We ran r²SCAN on P-core undissociated 60° dislocation with Si on the Ga site, in GaP (F-43m) (Burgers vector 1/2⟨110⟩, line along ⟨110⟩, glide plane (111), core structure: glide set, with a 5/7 ring and a single period, one defect per 15.4 Å of line) and found that its distance between silicon and its closest atom in the bulk, charge +1 is 2.29 Å and its net charge on the silicon atom from Löwdin population analysis, for the bulk defect with total charge +1 is 0.47 e.

We ran r²SCAN on Si_As at the Al core of the 30° Shockley partial dislocation in AlAs (F-43m) (Burgers vector 1/6⟨112⟩, line along ⟨110⟩, glide plane (111), core structure: glide set, with its core atoms paired along the line, one defect per 16.1 Å of line) and found that its Si nearest-neighbour distance at the dislocation core (q = +1) is 2.35 Å, its Löwdin atomic charge of Si at the dislocation core (defect charge state +1) is -0.42 e, its distance from the dislocation core center to the most stable site, q = +1 is 2.2 Å and its excess Voronoi volume, in the undecorated dislocation core, of the lowest-energy site for defect charge +1 is 0.3 %.

We ran r²SCAN on Si on In's site at the P core of the Lomer edge dislocation in InP (F-43m) (Burgers vector 1/2⟨110⟩, line along ⟨110⟩, glide plane (001), core structure: 5/7 ring, one defect per 16.7 Å of line) (remark: the crystal between the cell's cores is strongly sheared) and found that its Si nearest-neighbour distance at the dislocation core (q = +1) is 2.24 Å, its Löwdin atomic charge of Si at the dislocation core (defect charge state +1) is 0.51 e, its distance from the dislocation core center to the most stable site, q = +1 is 4.7 Å and its excess Voronoi volume, in the undecorated dislocation core, of the lowest-energy site for defect charge +1 is -8.1 %.